[transition-state theory on r2SCAN+rVV10] OH-terminated amorphous HfO2 (6.7 OH nm⁻²), reaction C2H5S* + H2O → EtSH + OH* at a full inhibitor layer of ethanethiol (bound by EtSH + OH* → C2H5S* + H2O; 3.3 per nm²), surface cell area 1.19 nm², p = 10 Pa (remark: this method missed its lab check on layers' densities and losses; one patch of a glass that a learned potential made; the reference surface relaxed to a lower form; the saddle may be that of another motion): log10 of the site-normalized net reaction rate in s⁻¹ at 150 °C, with competing channels neglected = 0.4, log10 of the site-normalized net reaction rate in s⁻¹ at 250 °C, with competing channels neglected = 0.3, log10 of the site-normalized net reaction rate in s⁻¹ at 350 °C, with competing channels neglected = 0.3, log10 of the site-normalized net reaction rate in s⁻¹ at 450 °C, with competing channels neglected = 0.3
[transition-state theory on rev-vdW-DF2//r2SCAN+rVV10] pristine TiN(100), reaction CCTBA → Co2(CO)6* + C6H10* (CCTBA = dicobalt hexacarbonyl tert-butylacetylene) at a full inhibitor layer of butanethiol (bound by BuSH → C4H9S* + ½ H2; 5.6 per nm²), surface cell area 1.78 nm², p = 10 Pa (remark: not checked against measurements; a structure isn't fully relaxed; a surface atom is drawn up, over an unknown barrier; from a constrained structure, not a true saddle; its electronic state is in doubt; the reference layer relaxed to a lower form; with estimated vibrations): log10 of the rate constant from the adsorbed state in s⁻¹ at 250 °C = -54.1
[r2SCAN+rVV10] bare Cu(100), bis(ethylcyclopentadienyl)ruthenium adsorbed on a full inhibitor layer of aniline (bound by aniline → C6H6N* + ½ H2; 3.9 per nm²), less one molecule per cell,, 1.01 nm² cell (remark: crowded by its periodic images): shortest H–C distance between the molecule and an inhibitor (H in the molecule, C in the inhibitor) = 2.55 angstrom, elevation of the precursor's Ru above the highest non-hydrogen atom of the undisturbed layer = 0.5 angstrom, net Bader charge of the adsorbed molecule = -0.02 e
[optB88-vdW//r2SCAN+rVV10] clean W(110), bis(diethylamino)silane adsorbed on a full inhibitor layer of butanethiol (bound by BuSH → C4H9S* + ½ H2; 6.1 per nm²), less one molecule per cell,, 1.48 nm² supercell (remark: not checked against measurements; the reference layer relaxed to a lower form): adsorption energy for molecular (undissociated) adsorption, negative if favorable = -0.86 eV
[transition-state theory on HSE06-D3(BJ)//r2SCAN+rVV10] amorphous Al2O3 with 7.2 OH per nm², reaction [C7H5O2]* + MoCl5 → Cl* + [C7H5O2]MoCl4* at a full inhibitor layer of benzoic acid (bound by PhCOOH + OH* → C7H5O2* + H2O; 4.5 per nm²), 1.11 nm² cell, gas at 10 Pa (remark: not checked against measurements; from a constrained structure, not a true saddle; one patch of a glass that a learned potential made; the slab has a lower form; with estimated vibrations): log10 of the reaction probability per surface collision at 400 °C = -33.2
[optB88-vdW//r2SCAN+rVV10] amorphous Ta2O5 with 4.7 OH nm⁻² after the reaction O-H* + MoOCl4 → O-MoOCl3* + HCl, reaction MoOCl3* + H2 → MoHCl3(OH)*, 1.27 nm² supercell (remark: not checked against measurements; one patch of a glass that a learned potential made; the precursor's own reaction is doubtful; the slab has a lower form): ETS − EIS, with the adsorbed state as initial state (IS) = 2.00 eV, ETS − E(separated reactants) = 1.90 eV, reaction energy to the adsorbed products relative to the separated reactants (annealed surface) = 0.70 eV
[ωB97M-V//r2SCAN+rVV10] methyl-terminated amorphous SiO2 with residual OH (2.8 Si-CH3 and 1.4 OH per nm²), a model of SiOCH, reaction O-[C3H9Si]* + Ir(MeCp)(chd) → O-Ir(chd)* + [C3H9Si]MeCp (Ir(MeCp)(chd) = (1,3-cyclohexadiene)(methylcyclopentadienyl)iridium) at a full inhibitor layer of (dimethylamino)trimethylsilane (bound by SiMe3(NMe2) + H* → SiC3H9* + C2H7N; 0.7 per nm²), 1.45 nm² supercell (remark: not checked against measurements; a higher saddle may lie on the way; one patch of a glass that a learned potential made; the slab may have a lower form): ETS − E(separated reactants) = 2.80 eV, ETS − EIS, with the adsorbed state as initial state (IS) = 3.55 eV
[rev-vdW-DF2//r2SCAN+rVV10] H-terminated 4H-SiC(0001) (one H per surface Si atom), tetrakis(ethylmethylamido)hafnium adsorbed, 1.56 nm² supercell (remark: not checked against measurements; on the hexagonally stacked one of this polytype's two terraces): adsorption energy for molecular (undissociated) adsorption, negative if favorable = -0.62 eV